DFT results

Formula; Theory; Birefringence; Refractive index
orthorhombic perovskite AlScO3; HSE06, of the electrons alone, at long wavelengths; 0.047; 1.967